DFT results

With vdW-DF2, we obtain for AlMe2Cl adsorbed on bare cubic TaN(100), distorted (intact molecule, surface coverage 0.65 nm^-2) (remark: the same calculation in r2SCAN+rVV10 missed its lab check; the thin slab distorts; the surface is metastable, as it has a lower form) an adsorption energy relative to ½ [AlMe2Cl]2 of -1.47 eV.
With ωB97M-V//r2SCAN+rVV10, we obtain for AlMe3 adsorbed on GaN(0001), with OH on three in four of the top Ga atoms and H2O on the rest (intact molecule, surface coverage 0.95 nm^-2) (remark: not checked against measurements; the slab has an unscreened polarization field; the surface is metastable, as it has a lower form; at best metastable, as a reacted form is lower in r2SCAN+rVV10) an adsorption energy with respect to half a free trimethylaluminium dimer of -0.79 eV.
Calculations on the reaction InCl(g) → InCl* (adsorption of a growth species) on H-capped (2×2) GaP(001) (one H on each dimer, 1.18 nm² cell) with RPBE//r2SCAN+rVV10 (remark: not checked against measurements) yield an adsorption energy (negative if bound) of -0.08 eV.
Calculations on AlMe3 adsorbed on hydroxylated monoclinic HfO2(-111), with 2.3 terminal OH, 2.3 bridging OH and 2.3 H2O per nm² (intact molecule, surface coverage 0.76 nm^-2) with ωB97M-V//r2SCAN+rVV10 (remark: not checked against measurements; a bond of the surface opens) yield an adsorption energy with respect to half a free trimethylaluminium dimer of -1.15 eV.
With r2SCAN+rVV10 on rescaled rev-vdW-DF2 geometries, we obtain for atomic H on the Si-terminated tetragonal WSi2(112) surface (H at its most stable site, 1.2 atoms/nm²) (remark: the same calculation in rev-vdW-DF2 missed its lab check on pure metals) a hydrogen adsorption energy E_ads referenced to gas-phase 1/2 H2 (negative values are exothermic) of -0.75 eV.
Calculations on AlCl3 adsorbed on amorphous SiO2 with 2.1 OSiMe3 and 2.1 OH per nm² (intact molecule, surface coverage 0.69 nm^-2) with rev-vdW-DF2//r2SCAN+rVV10 (remark: not checked against measurements; distant slab atoms move, so it may depend on the cell's size; one small patch, and a learned potential made the glass; the surface is metastable, as it has a lower form) yield an adsorption energy per half Al2Cl6 molecule consumed, free Al2Cl6 as reference of -0.84 eV.
With HSE06-D3//r2SCAN+rVV10, we obtain for AlMe2Cl adsorbed on chlorinated α-Al2O3(0001), with 5.1 terminal Cl and 5.1 bridging OH per nm² (intact molecule, surface coverage 0.73 nm^-2) (remark: not checked against measurements) an adsorption energy relative to ½ [AlMe2Cl]2 of -0.20 eV.
Calculations on AlCl3 adsorbed on hydroxylated wurtzite ZnO(0001), with 5.6 bridging OH per nm² (coverage 0.92 per nm², intact) with RPBE-D3//r2SCAN+rVV10 (remark: not checked against measurements; partly dissociated, with a bond stretched by over 18%; the slab has an unscreened polarization field; at best metastable, as a reacted form is lower in r2SCAN+rVV10; a bond of the surface opens) yield an adsorption energy per half Al2Cl6 molecule consumed, free Al2Cl6 as reference of -2.93 eV.
Calculations on atomic carbon adsorbed on the Al–Rh-terminated (110) surface of RhAl (C at its most stable site, 1.3 atoms/nm²) with BEEF-vdW on rescaled rev-vdW-DF2 geometries (remark: the same calculation in rev-vdW-DF2 missed its lab check on pure metals) yield an E_ads = E(slab + C) − E(slab) − [E(CH4, gas) − 2 E(H2, gas)] of 3.20 eV.
Calculations on C/Ru(10-10) (C at its most stable site, 1.4 atoms/nm²) with r2SCAN+rVV10 on rescaled rev-vdW-DF2 geometries (remark: the same calculation in rev-vdW-DF2 missed its lab check on pure metals) yield an E_ads = E(slab + C) − E(slab) − [E(CH4, gas) − 2 E(H2, gas)] of 1.59 eV.
With rev-vdW-DF2//r2SCAN+rVV10, we obtain for the reaction InCH3(g) → InCH3* (adsorption of a growth species) on clean AlN(0001)-2×2 with Al adatoms (1.00 nm² cell) (remark: not checked against measurements) an adsorption energy E(surface + adsorbate) − E(surface) − E(free adsorbate) of -2.27 eV.
With r2SCAN+rVV10, we obtain for AlCl3 adsorbed on bare Cu(110) (coverage 0.93 per nm², intact) (remark: this method missed its lab check) an adsorption energy per half Al2Cl6 molecule consumed, free Al2Cl6 as reference of -1.82 eV.
With rev-vdW-DF2, we obtain for AlMe3 adsorbed on bare Nb(110) (intact molecule, surface coverage 0.81 nm^-2) (remark: the same calculation in r2SCAN+rVV10 missed its lab check; at best metastable, as a reacted form is lower in r2SCAN+rVV10) an adsorption energy with respect to half a free trimethylaluminium dimer of -1.46 eV.
With RPBE on rescaled rev-vdW-DF2 geometries, we obtain for atomic Si on the Al/Ir-terminated IrAl(110) surface (2.0 Si atoms/nm², most stable site) (remark: the same calculation in rev-vdW-DF2 missed its lab check on pure metals) an adsorption energy (Si taken from solid Si, negative if exothermic) of -0.41 eV.
Calculations on atomic N on the Al(111) surface (2.0 N atoms/nm², most stable site) with rev-vdW-DF2 (remark: this method missed its lab check on pure metals) yield a N chemisorption energy (gas ref. NH3 − 3/2 H2, exothermic negative) of -0.47 eV.
With rev-vdW-DF2//r2SCAN+rVV10, we obtain for AlCl3 on bare tetragonal rutile GeO2(110) (intact molecule, surface coverage 0.93 nm^-2) (remark: not checked against measurements; depends on the slab's thickness) an adsorption energy per half Al2Cl6 molecule consumed, free Al2Cl6 as reference of -1.65 eV.
Calculations on one He atom on free-standing graphene with a Stone-Wales defect with HSE06-D3(BJ) on r2SCAN+rVV10 geometries (remark: r2SCAN+rVV10 missed its lab check on the few such cases measured) yield an adsorption energy E_ads in the physisorbed state (negative when bound) of -0.021 eV.
With rev-vdW-DF2//r2SCAN+rVV10, we obtain for AlMe2Cl adsorbed on diamond(100)-(2×1), with one H on each dimer atom (intact molecule, surface coverage 0.99 nm^-2) (remark: not checked against measurements) an adsorption energy relative to ½ [AlMe2Cl]2 of 0.24 eV.
Calculations on atomic H on the Si-terminated MnP-type RhSi(011) surface (axes b < a < c, 1.3 H atoms/nm², most stable site) with r2SCAN+rVV10 on rescaled rev-vdW-DF2 geometries (remark: the same calculation in rev-vdW-DF2 missed its lab check on pure metals) yield a hydrogen adsorption energy E_ads referenced to gas-phase 1/2 H2 (negative values are exothermic) of -0.33 eV.
Calculations on AlMe3 adsorbed on Si(111), with one OH on each top Si atom (intact molecule, surface coverage 0.87 nm^-2) with HSE06-D3//r2SCAN+rVV10 (remark: not checked against measurements; an idealized termination) yield an adsorption energy with respect to half a free trimethylaluminium dimer of -0.62 eV.
Calculations on one H2O molecule on free-standing monolayer 1H-MoS2 with two S vacancies, one in each face and as close as they can be with rev-vdW-DF2 on r2SCAN+rVV10 geometries (remark: r2SCAN+rVV10 missed its lab check on the few such cases measured; the molecule can also react with the sheet) yield an adsorption energy E_ads in the physisorbed state (negative when bound) of -0.184 eV.
Calculations on the reaction As2(g) → As2* (adsorption of a growth species) on clean Si(001)-(2×1) surface with As as the topmost atomic layer (2.36 nm² simulation cell) with HSE06-D3(BJ)//r2SCAN+rVV10 (remark: not checked against measurements; includes a rearrangement of the surface) yield an adsorption energy E(surface + adsorbate) − E(surface) − E(free adsorbate) of -0.82 eV.
Calculations on AlMe3 adsorbed on bare β-Si3N4(0001) (intact molecule, surface coverage 0.67 nm^-2) with r2SCAN+rVV10 (remark: not checked against measurements; the surface is metastable, as it has a lower form; at best metastable, as a reacted form is lower in r2SCAN+rVV10) yield an adsorption energy with respect to half a free trimethylaluminium dimer of -2.42 eV.
Calculations on AlMe3 adsorbed on TiN(111), with a full layer of F in the places of the next N (intact molecule, surface coverage 1.08 nm^-2) with rev-vdW-DF2 (remark: not checked against measurements; an idealized termination) yield an adsorption energy with respect to half a free trimethylaluminium dimer of 0.02 eV.